r²SCAN run on BaZn2Si2O7 in No. 63, at T = 300 K finished: phonon thermal conductivity in the a direction inside one 100 nm grain = 2.4 W/(m K), lattice thermal conductivity κ_L of an individual 100 nm crystallite along the b axis = 1.4 W/(m K), lattice thermal conductivity κ_L of an individual 100 nm crystallite along the c axis = 2.3 W/(m K)
r²SCAN run on Sr2PtRuO6 in No. 12 finished: average vibrational frequency of the strontium atoms = 133 cm⁻¹, average vibrational frequency of the platinum atoms = 156 cm⁻¹, average vibrational frequency of the ruthenium atoms = 248 cm⁻¹, average vibrational frequency of the oxygen atoms = 419 cm⁻¹